DFT results

formula & space group & case & functional & result & measured \\
\hline
Bi3O4Cl & C2/c & on the r2SCAN structure & HSE06 with spin-orbit coupling & theoretical least direct gap 3.36 eV & - \\
Ni2NbAl & Fm-3m & - & r2SCAN0 & lattice constant a 5.911 Å & a = 5.974 Å (Cu2MnAl type) \\